[DFT (r2SCAN)] CaNi6Zn6 (Immm): shear elastic modulus = 54.6 GPa, E-modulus = 144 GPa, Poisson's coefficient ν = 0.32, density ρ = 7.60 g/cm3, bulk modulus −V(∂P/∂V) = 131 GPa, universal anisotropy index (5G_V/GR + KV/KR − 6) = 0.44
[DFT (r2SCAN)] monoclinic Ca2In3Ga2 (C2/m): elastic constant C46 = -7.7 GPa